[r²SCAN] orthorhombic Cr2CoNi (space group Pmmm, #47): shortest Cr–Cr bond length = 2.47 angstrom, shortest Co–Co bond length = 2.50 angstrom, shortest Ni–Ni bond length = 2.50 angstrom
[r²SCAN] rhombohedral Li8ReO6 (space group R-3, #148): dNN(Li–O) = 1.87 angstrom, dNN(Re–O) = 2.06 angstrom
[r2SCAN+rVV10] monoclinic AuICl4 (space group C2/c, #15): dNN(Au–Cl) = 2.28 angstrom, dNN(I–Cl) = 2.55 angstrom
[r²SCAN] hexagonal MgRu6P4 (space group P-6m2, #187): dNN(Ru–P) = 2.30 angstrom, dNN(Mg–P) = 2.85 angstrom